First-principles data

We ran HSE06 on r²SCAN geometries on an O atom (bonded to 4 In at 2.14 to 2.22 Å) in non-crystalline In-Zn oxide of metal composition In:Zn = 2:1 (quenched, defect-free, sample ID 8) (remark: such values missed their lab check; a learned potential made the glass) and found that its ¹⁷O quadrupole coupling C_Q (eQV_zz/h) is 2.08 MHz.
We ran DFT (LDA) on monoclinic P21/c HfO₂ with 6.25% cation-site Y doping and 1.56% of O sites vacant for charge compensation (epitaxially strained to the (001) plane of the polar phase at -1% biaxial strain, in its own lowest-energy orientation, single Hf₃₀Y₂O₆₃ SQS) (remark: not checked against measurements) and found that its total energy difference with respect to the Pca2_1 ferroelectric film is -27.9 meV per formula unit.
We ran r²SCAN+rVV10 on a surface N atom (bonded to 2 H and 2 Si; donating an H bond to Br; 0.8 Å below the adsorbate-free surface's top heavy atom) beside reacted HBr (split into Br (with no bond to the surface) and H (on N)) on amorphous Si3N4 with 4.3 F and 4.3 NH per nm² (coverage 0.86 per nm²) (remark: one small patch, and a learned potential made the glass; the surface is metastable, as it has a lower form; other products may be lower) and found that its smallest bonded N–H distance is 1.02 Å, its maximum bond distance r_max(N–H) is 1.10 Å, its smallest bonded N–Si distance is 1.82 Å, its maximum bond distance r_max(N–Si) is 1.84 Å and its hydrogen-bond distance from the donated H to the Br acceptor is 1.98 Å.
We ran HSE06 on r²SCAN geometries on an O atom (bonded to 1 In and 2 Zn at 1.92 to 2.07 Å) in non-crystalline In-Zn oxide of metal composition In:Zn = 1:1 (quenched, defect-free, sample ID 7) (remark: such values missed their lab check; a learned potential made the glass) and found that its ¹⁷O quadrupole coupling C_Q (eQV_zz/h) is 4.51 MHz.
We ran HSE06 (partly with r²SCAN force constants) + T-matrix and Boltzmann transport on N at an interstitial site (Nᵢ) in zinc blende SiC (q = +1, S = 2/2, without phonon–carrier scattering, n_def = 1×10²⁰ cm⁻³) (remark: the same calculation in r2SCAN missed its lab check on dopants that give free carriers; the defect's scattering is probably a little low; leaves out scattering by the defect's spin or reorientation; from a small supercell, whose images affect the defect strongly) and found that its mean phonon-defect scattering rate τ⁻¹ at a frequency of 2 THz is 0.27 ns⁻¹, its mean phonon-defect scattering rate τ⁻¹ at a frequency of 3 THz is 1.8 ns⁻¹, its mean phonon-defect scattering rate τ⁻¹ at a frequency of 4 THz is 8.8 ns⁻¹, its mean phonon-defect scattering rate τ⁻¹ at a frequency of 6 THz is 130 ns⁻¹, its mean phonon-defect scattering rate τ⁻¹ at a frequency of 8 THz is 120 ns⁻¹ and its mean phonon-defect scattering rate τ⁻¹ at a frequency of 12 THz is 65 ns⁻¹.
We ran DFT-PBEsol on P diffusion along the (21-31) twin boundary in hcp Ru (remark: the same calculation in r2SCAN missed its lab check) and found that its [1̄21̄3̄] diffusion activation energy, migration plus any defect formation is 1.59 eV and its activation energy including any defect formation (in the plane, perpendicular to [-12-1-3]) is 2.29 eV.
When SiHCl₃ on NiSi(111) (Ni/Si termination) precovered by 1-dimethylamino-2-propoxide at 1.9 per nm² (1.54 nm² cell, dmap: 1-dimethylamino-2-propoxide) is calculated with RPBE//rev-vdW-DF2 (remark: the same calculation in rev-vdW-DF2 missed its lab check on clean surfaces; the layer has a lower arrangement that the search missed; the clean surface's cell may differ in width), the adsorption energy difference from the bare surface (positive if weaker) is 0.07 eV.
We ran PBEsol ΔSCF on r²SCAN+rVV10 geometries on an N atom (in C6H18N3Ti; bonded to 2 C and Ti) of the adsorbed product of the step Ti(NMe2)4 → Ti(NMe2)3* + NMe2* on bare AlN(10-10) (coverage 1.08 per nm²) (remark: its lab check passed, but had no case like this; the product may have lower forms) and found that its E_B(N 1s) (adsorbate-free surface E_vac = 0, calibrated to one experimental line) is 403.14 eV and its N 1s relative binding energy (substrate line set to zero) is 1.78 eV.
When a S–Y defect pair (S_O–Y_Hf) in monoclinic HfO₂ [P2₁/c, monoclinic] (charge state +3, 3-fold coordinated O site, C1 symmetry) is calculated with PBEsol at r²SCAN's lattice (remark: the structure may be metastable in r2SCAN; may depend on the cell's size and k-points), the minimum S-O bond distance at the defect site is 1.652 Å.
When a P–F defect pair (P_Ge–Fᵢ) in zinc blende SiGe [F4̄3m, cubic] (an ordered alloy, charge 0, C3v symmetry, local vibrational mode: the 3rd highest of 5, mostly of atoms other than the defect's F and P, 2-fold degenerate) is calculated with RPBE at r²SCAN's lattice, the vibrational wavenumber in the harmonic approximation using a cell with 64 sites and a single k point is 420 cm⁻¹.
When Ni replacing Hf (Ni_Hf) in HfSiO₄ [I4₁/amd, tetragonal] (charge -2, spin 1, about C2v symmetry, nucleus: Si with 4 O at 1.61 to 1.64 Å, 3.71 Å from the atom with the most spin, mean of 2 alike) is calculated with hybrid DFT (HSE06) (remark: the isotropic part lacks core polarization), the ²⁹Si A-tensor principal component of least magnitude is -1.04 MHz, the intermediate-magnitude principal value of the ²⁹Si hyperfine tensor is -1.13 MHz and the largest-magnitude principal component of A(²⁹Si) is -2.37 MHz.
When the gas-phase abstraction Cu(P(CH3)3)(acac) + H → Cu(CH3C(O)CHC(CH2)O)(P(CH3)3) + H2 (acac: acetylacetonate) is calculated with transition-state theory with Eckart tunneling on r²SCAN-D4//ωB97X-D3(BJ) (remark: not checked against measurements), the log10 k at 100 °C (high-pressure limit, k in cm³ molecule⁻¹ s⁻¹) is -10.9, the log10 k at 200 °C (high-pressure limit, k in cm³ molecule⁻¹ s⁻¹) is -10.8, the log10 k at 300 °C (high-pressure limit, k in cm³ molecule⁻¹ s⁻¹) is -10.7 and the log10 k at 400 °C (high-pressure limit, k in cm³ molecule⁻¹ s⁻¹) is -10.7.
When P on Si's site near the interface of SiO2 on Si(001) (model 3) (in the silicon, 3.4 Å away from interface 1) is calculated with hybrid DFT (HSE06) (remark: one site in one model; shallow levels aren't counted), the equilibrium charge state at E_F = E_VBM of Si is 1 e and the defect charge state with the Fermi level at the Si conduction band edge is 0.00 e.
We ran RPBE//rev-vdW-DF2 on Ni(CH₂CHCH₂)₂(ads) → Ni(CH₂CHCH₂)(ads) + CH₂CHCH₂(ads) on NiSi₂(111) (Si termination, Ni precoverage 15.6 nm⁻²) (surface cell area 1.15 nm²) (remark: an earlier saddle may be higher; it binds differently on the clean surface; the top lies below the separated reactants or products) and found that its change in apparent activation energy relative to the clean surface, both measured from the gas phase is 0.62 eV.
When a Zr–Li defect pair (Zr_Si–Liᵢ) in alpha-quartz SiO₂ [P3₂21, trigonal] (M_tot = 0 μ_B at q = +1, M_tot = 1 μ_B at q = 0) is calculated with DD-r²SCAN (remark: from an extrapolated curve; such barriers missed their lab check, and real ones can be far lower), the classical activation energy for electron capture at charge +1, from the CC diagram is 0.54 eV.
We ran PBEsol ΔSCF on r²SCAN+rVV10 geometries on a Ti atom (bonded to 4 Cl, and to 2 O of the surface) of intact adsorbed TiCl4 on clean surface of Al₂O₃ in the amorphous phase (θ = 0.90 nm⁻²) (remark: not checked against measurements; one small patch, and a learned potential made the glass; at best metastable, as a reacted form is lower; less sure, as electrons probably drifted into a level that the hole pulls down; less sure for a transition metal in a compound) and found that its Ti 2p3/2 binding energy shift relative to Ti bonded to 4 Cl in gas-phase TiCl₄ is -0.90 eV.